Computed values

Compound	System	Method	Remark	Distance from the attacked Ge to the leaving S [Å]	Distance from the attacked Ge to the molecule's S [Å]	Distance from the molecule's S to the transferred H [Å]	Distance from the leaving S to the transferred H [Å]
amorphous-phase GeS2	reaction Ge-S + H2S → Ge-SH + H-S of one molecule with one Ge-S bond, at one typical 2.22 Å bond of the attacked GeS4 unit, leaving S shared by 2 Ge with a bond angle of 106°, molecule adjacent prior to reaction	r²SCAN+rVV10	a learned potential made the glass	2.22	3.71	1.35	4.28